Simulation summary

crystal; symmetry; case; method; remark; substitutional energy [eV]
CuCd2GaS4; I-42m, #121; substitutional Ag on the Cu site (Ag(Cu)), 1 in 5; r2SCAN; -; 0.2
monoclinic HfO2; -; substitutional N on the O site (N(O)) (3-fold site), 1 in 16; SevenNet-l3i5 (machine-learned potential); -; 5.4
ferroelectric LiTaO3; -; substitutional Nb on the Ta site (Nb(Ta)), 1 in 8; PBE; -; 0.6
Cr3Si-type Nb3Al; -; substitutional Sn on the Al site (Sn(Al)), 1 in 8; LAK; doubtful: it includes the strain energy of another functional's geometry; 0.3
ordered Cd0.5Zn0.5S0.5Se0.5; P3m1, #156; substitutional Br on the Se site (Br(Se)), 1 in 9; PET-OMAD-S (machine-learned potential); -; 0.0
VW3Ge2Si6; C2/m; As substituting for Si (next to 1 Ge, 4 Si, 3 V and 2 W), 1 in 18; PET-OMat-S (machine-learned potential); -; 0.5
ordered Sn0.75Ge0.25O2; C2/m, #12; substitutional Sb on the Sn site (Sb(Sn)) (site 1 of 2), 1 in 12; r2SCAN+rVV10; -; 1.9
ordered MoS0.5Te1.5; P3m1, #156; substitutional Bi on the Te site (Bi(Te)) (site 3 of 3), 1 in 12; r2SCAN+rVV10; -; 1.0
Li2ZnCl4; I41/amd, #141; substitutional Te on the Cl site (Te(Cl)), 1 in 16; PBE; doubtful: it includes the strain energy of another functional's geometry; 3.3
Ta2NbN3; P3; W substituting for Nb (3-fold site), 1 in 6; PBEsol; -; 1.8
HfTa2C3; P-3m1, #164; substitutional Mn on the Ta site (Mn(Ta)), 1 in 8; PET-OMat-S (machine-learned potential); -; 2.4
ScAl5N6; Cm; C substituting for N (site 5 of 6), 1 in 18; PBEsol; -; 4.7